Ag4HfTe4 in I-42m; hybrid DFT (HSE06); calculated energy gap: 2.32 eV
PbPd5Si in P4/mmm; hybrid DFT (HSE06); calculated energy gap: 0.00 eV
CuCoAlO4 in P4122; hybrid DFT (HSE06); calculated energy gap: 2.52 eV
BaSnGe in P3m1; hybrid DFT (HSE06); calculated energy gap: 0.07 eV